Computed values

| crystal | space group | system | functional | result |
|---|---|---|---|---|
| tetragonal AuCu4 | I4/m, no. 87 | - | LDA | DOS within ~0.2 eV of E_F 0.284 states/eV per atom |
| La2Zn4Al3Si | C222 | Ga substituting for Zn (site 2 of 3), 1 in 12 | PBEsol | substitution energy -0.29 eV |